Computed values

optB86b-vdW predicts that a neutral V_Ga center (4-fold site) in Ga₂Al₂GeO₈ [#8] (26 atoms/cell) has a total magnetic moment per cell of 2.999 μ_B and a largest on-site spin moment of 0.568 μ_B. PBE0 predicts that I substituting for Se (site 1 of 4) in W3MoSe8 [P-6m2] (1 in 24) (remark: doubtful) has a total magnetic moment per cell of 0.500 μ_B and a largest on-site spin moment of 0.107 μ_B. r2SCAN meta-GGA predicts that B substituting for C (next to 3 Si and 1 Ti) in HfTi2Si3C6 [P31m] (16.7% B) has a total magnetic moment per cell of 0.999 μ_B and a largest on-site spin moment of 0.268 μ_B. DFT-LDA gives a neutral P_Al center (3-fold site) in Al₂NP [#156] (36 atoms/cell) (remark: doubtful) a total magnetic moment per cell of 0.220 μ_B and a largest on-site spin moment of 0.063 μ_B. DFT (PBEsol) gives a neutral Si vacancy (site 2 of 3) in Ge3Si3N8 [Pm] (28-atom cell) (remark: doubtful) a total magnetic moment per cell of 4 μ_B. DFT (PBE) predicts that a S_As center in KMg₃ZnAsO₃ [#38] (1/4 substitution) (remark: doubtful) has a total magnetic moment per cell of 0.112 μ_B and a largest on-site spin moment of 0.003 μ_B. PW91 gives Hf-site vanadium (next to 5 S and 1 Se) in a sheet of Hf₃S₄Se₂ (1/9 substitution) (remark: doubtful: the moment doesn't fit the electron count, so bands are partly filled on this k-mesh) a total magnetic moment per cell of 1.454 μ_B and a largest on-site spin moment of 1.334 μ_B. rSCAN predicts that a P_O center (2-fold site) in K₂Pb₂Si₂O₇ [#147] (1/14 substitution) (remark: doubtful) has a total magnetic moment per cell of 0.500 μ_B and a largest on-site spin moment of 0.171 μ_B.